Calculated properties

| Compound | Symmetry | System | Functional | Electron affinity [eV] |
|---|---|---|---|---|
| Al₂Se₃(0 1 0) surface | Cc, #9 | film thickness 13.4 Å | PBEsol+D3 | 4.09 |
| CdMg₂O₃(1 1 0) surface | I4/mmm, #139 | film thickness 8.9 Å | DFT-PBE | 3.10 |
| TiZrO₄(0 1 0) surface | P2₁2₁2, #18 | film thickness 10.3 Å | DFT-HSE06 | 3.30 |
| ZrO₂ | - | (100)-oriented film, ca. 9 Å thick, outermost zirconium exchanged for tin | DFT-PBEsol | 5.11 |